{"formula": "cubic ZrAgZn2 (110) surface", "sg": "Fm-3m, no. 225", "case": "4.5 Å film", "xc": "DFT-HSE06", "calculated band gap [eV]": 0.0}